Sc4Ni2Cu3 (P-3m1) was studied in r2SCAN meta-GGA, where its N(E_F) equals 0.63 per eV per atom.

K(NH3)2Cl (C2/c) was studied in r²SCAN+rVV10 shifted to the HSE06 gap, where its refractive index n (λ → ∞) equals 1.56, its electronic contribution to the dielectric constant equals 2.43, its real part of the complex refractive index at 589 nm equals 1.57, its Δn(λ → ∞) equals 0.020, its double refraction for 589 nm light equals 0.022 and its Abbe number (ν_d) equals 53.

Within r²SCAN+U, La2CrO5 (Pnma) is found to have a mean Bader basin volume V_Bader of La of 18.8 Å^3, a mean Bader basin volume V_Bader of Cr of 8.0 Å^3 and a mean Bader basin volume V_Bader of O of 15.0 Å^3.

Within r²SCAN+rVV10, PdTeI (P42/mmc) is found to have a modulus of elasticity in shear of 17.8 GPa, an elastic modulus (E) of 44.9 GPa, a negative ratio of transverse to axial strain of 0.26, a crystal density of 6.81 g/cm³, a bulk modulus of elasticity of 31.2 GPa and a universal anisotropic index of 0.62.

Ti2VIr (Ama2) was studied in r2SCAN meta-GGA, where its d_NN(Ti–V) equals 2.44 Å, its shortest Ti–Ti bond length equals 2.49 Å and its d_NN(V–Ir) equals 2.72 Å.

Within r²SCAN+rVV10, C16H15ClN2O6 (P-1) is found to have an average C Bader charge of 0.28 e, an average H Bader charge of 0.17 e, an average O Bader charge of -0.98 e, an average N Bader charge of -0.47 e and an average Cl Bader charge of -0.18 e.

Within r2SCAN meta-GGA, Cu2AuZn2 (P4/mbm) is found to have a R at λ = 450 nm of 66 %, a R at λ = 550 nm of 63 %, a R at λ = 633 nm of 60 % and a R at λ = 650 nm of 61 %.

Within r2SCAN meta-GGA, SrMg8Rh4 (I4/mmm) is found to have a ρ × λ (worst axis) of 23.6 ×10⁻¹⁶ Ω m².

HfTe (I41md) was studied in r2SCAN meta-GGA, where its volume-normalised absorption cross-section of a small spherical particle in water over 400–700 nm equals 13 μm²/μm³ and its volume-normalised absorption cross-section of a small spherical particle in water over 700–1350 nm equals 4.5 μm²/μm³.

Within HSE06 hybrid DFT, LiMo6Cl13 (P-1) is found to have a theoretical direct band gap of 3.65 eV and a theoretical E_g^SOC of 3.62 eV.

Within r²SCAN shifted to the HSE06 gap, SrThF6 (Fm-3m) is found to have a refractive index n (λ → ∞) of 1.35, an electronic contribution to the dielectric constant of 1.82, a real part of the complex refractive index at 589 nm of 1.35, an Abbe number (ν_d) of 84, a direct absorption onset at α = 1 μm⁻¹ of 9.41 eV and a theoretical E_onset − E_g of 0.72 eV.

Within r²SCAN+rVV10, CrH2C4PO4 (Cmce) is found to have a number of 3p electrons per phosphorus atom in filled states of 3.3, a barycentre of the filled part of the P 3p band referenced to the valence band edge E_v of -3.71 eV, a number of 2p electrons per oxygen atom in filled states of 4.4 and a barycentre of the filled part of the O 2p band referenced to the valence band edge E_v of -6.41 eV.

Within HSE06 hybrid DFT, Li2AgBi3Se6 (C2/m) is found to have a theoretical direct band gap of 1.46 eV, a theoretical E_g^SOC of 0.54 eV and a theoretical E_g^dir (with SOC) of 0.88 eV.

Within r2SCAN meta-GGA, Cs3Na2LaF9 (P-3m1) is found to have a N(E_F) of 0.47 per eV per atom.

Within r²SCAN+U, Sr6MgW4O18 (P1) is found to have an electron effective mass m* of 20.00 m_e.

Within r2SCAN meta-GGA, Y2NiAu (Amm2) is found to have an interband part of Im ε(ω) at a photon energy of 0.5 eV of 50, an interband part of Im ε(ω) at a photon energy of 0.75 eV of 58, an interband part of Im ε(ω) at a photon energy of 1 eV of 32, an interband part of Im ε(ω) at a photon energy of 1.25 eV of 25, an interband part of Im ε(ω) at a photon energy of 1.5 eV of 20 and an interband part of Im ε(ω) at a photon energy of 2 eV of 17.

Within r2SCAN meta-GGA, MnFe (P4/mmm) is found to have a magnetic moment on the iron atom of 2.72 Bohr magnetons.

Pt3Te8 (R-3) was studied in r²SCAN+rVV10, where its crystal density equals 9.66 g/cm³.

Within r²SCAN+U, CoTi(PO4)2 (P-1) is found to have a mean Bader basin volume V_Bader of Co of 9.7 Å^3, a mean Bader basin volume V_Bader of Ti of 7.1 Å^3, a mean Bader basin volume V_Bader of P of 2.8 Å^3 and a mean Bader basin volume V_Bader of O of 14.7 Å^3.

Within r2SCAN meta-GGA, ScAuZn11 (C2/m) is found to have an unscreened Drude plasma energy of 5.64 eV, a minimum unscreened plasma energy over polarizations of 5.03 eV, a position of the lowest plasmon resonance of 12.30 eV, a −Re(ε)/Im(ε) at a wavelength of 633 nm of 0.25, a solar energy absorption of an opaque layer of 32 % and a luminous transmittance T_lum for a 10 nm thin film of 17 %.

Cs2Y2PaS6 (C2/m) was studied in r²SCAN+rVV10 shifted to the HSE06 gap, where its theoretical E_onset − E_g equals 0.03 eV, its direct absorption onset at α = 10 μm⁻¹ equals 4.70 eV, its 589 nm absorption coefficient due to k-conserving transitions equals 4.0 per μm and its ideal PCE at 0.5 μm absorber thickness (direct transitions only) equals 18.8 %.

Within r2SCAN meta-GGA, SrAuAl4 (Cmcm) is found to have a modulus of elasticity in shear of 48.9 GPa, an elastic modulus (E) of 120 GPa, a negative ratio of transverse to axial strain of 0.22, a crystal density of 5.36 g/cm³, a bulk modulus of elasticity of 72.0 GPa and a universal anisotropic index of 0.30.

Within r2SCAN meta-GGA, Ru3AuAl4 (Pmmm) is found to have a density of states at the Fermi level with spin-orbit coupling of 0.19 per eV per atom.

Ni2Zn5 (P4/mbm) was studied in r2SCAN meta-GGA, where its R at λ = 450 nm equals 53 %, its R at λ = 550 nm equals 48 %, its R at λ = 633 nm equals 42 % and its R at λ = 650 nm equals 42 %.